## ordered Cd$_{0.25}$Zn$_{0.75}$Te in R3m, No. 160, neutral point defect Cu$_{\mathrm{i}}$, 32-atom cell, chemical potentials of the pure elements
DFT (LDA) results
remark: doubtful: it includes the strain energy of another functional's geometry
E$_f$: 1.89 eV

## Ba$_2$NiO$_6$Sb in Fm$\bar{3}$m, No. 225
DFT-PBEsol results
volume per atom: 12.7 Å³/atom

## AgNiPd$_3$Sn in R3m, No. 160
DFT-r2SCAN results
E$_f$: -0.04 eV/atom

## CaSbSr in I4/mmm, No. 139, (100)-oriented surface, 7.2 Å thin film
DFT-r2SCAN results
mean nearest-neighbour (NN) spacing: 3.279 Å
z$_{max}$ − z$_{min}$ of the slab's atomic positions: 5.929 Å
closest atom–atom distance: 3.144 Å

## Al$_3$NiRh$_2$ in P2/m, No. 10
MS-PBEl results
remark: doubtful: the cells may differ in a second way, such as a distortion that only some of them made, so their differences needn't come from the stated change
electronic density of states near the Fermi level (within about 0.4 eV): 0.357 states/eV per atom

## S$_2$Se$_6$Sn$_3$Ti, two-dimensional structure
HSEsol results
E$_{vac}$ − E$_{CBM}$: 5.72 eV

## As$_2$In$_7$Sb$_5$ in P1, No. 1, point defect Cd$_{\mathrm{In}}$ (site 1 of 7), 1 in every 14 substituted
PET-OMat-S (machine-learned potential) results
substitution energy E$_{sub}$: 0.44 eV

## ordered Ga$_{0.7}$Al$_{0.3}$ in P$\bar{1}$, No. 2, point defect Li$_{\mathrm{Ga}}$ (site 4 of 4), 1 in every 28 substituted
DFT-PBEsol results
remark: doubtful: the cells may differ in a second way, such as a distortion that only some of them made, so their differences needn't come from the stated change
electronic density of states near the Fermi level (within about 0.4 eV): 0.364 states/eV per atom

## AsGeMgSb in I2$_1$2$_1$2$_1$, No. 24
DFT-HSE06 results
energy of mixing ΔE$_{mix}$ (reference states: MgGeAs$_2$ and MgGeSb$_2$, both in space group I$\bar{4}$2d): 23.49 meV per atom

## FeNa$_2$Se$_2$ in Ibam, No. 72
DFT-HSE06 results
remark: not the ground state; doubtful: the run may have ended in a false, metastable or unconverged electronic or spin state
calculated largest eigenvalue gap in the neighborhood of the Fermi level: 1.833 eV
calculated gap between the highest occupied and lowest unoccupied levels: 1.833 eV

## Ag$_2$SnY$_2$ in P4/mbm, No. 127, (100)-oriented surface, 7.6 Å thin film
DFT-r2SCAN results
calculated E$_{gap}$: 0.00 eV

## MgO$_4$SnZn$_2$ in Cm, No. 8, (010)-oriented surface, 5.0 Å thin film
DFT-HSE06 results
calculated smallest valence-to-conduction band gap at the same k-point: 3.037 eV

## GeMo$_5$Nb$_6$ in C2/m, No. 12, point defect W$_{\mathrm{Mo}}$ (site 3 of 3), 1 in every 10 substituted
BLYP results
remark: doubtful: it includes the strain energy of another functional's geometry
substitution energy E$_{sub}$: 0.20 eV

## americium oxychloride (AmOCl) in P4/nmm, No. 129, (101)-oriented surface, 10.2 Å thin film
DFT-HSE06 results
remark: doubtful
E$_{vac}$ − E$_{CBM}$: 3.54 eV

## MgHf4N5 in I4/m, neutral H interstitial, 30-atom cell
SG4 results
electronic density of states near the Fermi level (within about 0.4 eV): 0.198 states/eV per atom

## Ta2NbFe8Ga in P3m1, neutral Ta vacancy (next to 12 Fe, 1 Ga and 3 Nb), 36-atom cell, from the pure elements
DFT-PBEsol results
remark: doubtful
E$_f$: 3.59 eV

## cadmium stannate (Cd$_2$SnO$_4$) in C2/m, No. 12, (110)-oriented surface, 12.5 Å thin film
mBEEF results
VBM depth below vacuum: 6.57 eV

## scandium(III) selenide (Sc$_2$Se$_3$) in P2$_1$/m, No. 11, (010)-oriented surface, 3.8 Å thin film
mBEEF results
E$_{vac}$ − E$_{CBM}$: 4.33 eV

## 4H-silicon carbide, point defect Cd$_{\mathrm{Si}}$ (site 2 of 2), 1 in every 16 substituted
DFT-r2SCAN results
remark: doubtful
substitution energy E$_{sub}$: 5.97 eV

## In4GeS3 in Pmmn, (100) surface, 8.3 Å film
DFT (LDA) results
remark: doubtful: it includes the strain energy of another functional's geometry
surface energy per unit area: 0.52 J/m²

## Ca$_2$Cu$_2$Ga, (100) surface slab, ~8 Å thick, outermost Ca replaced by Ba
DFT-PBEsol results
E$_{vac}$ − E$_F$: 2.26 eV

## PuI3 in Cmcm, sheet, 2 layers
r²SCAN+D3(BJ) results
E$_{vac}$ − E$_{CBM}$: 5.31 eV

## CdPbSn$_2$Te$_4$ in C2/m, No. 12
r²SCAN+rVV10 results
remark: doubtful: the gap is so narrow that the bands may be crossed or inverted
calculated smallest valence-to-conduction band gap at the same k-point: 0.850 eV

## Sr2Pd4As3 in I-4m2
HSE12s results
remark: doubtful
electronic density of states near the Fermi level (within about 0.2 eV): 0.322 states/eV per atom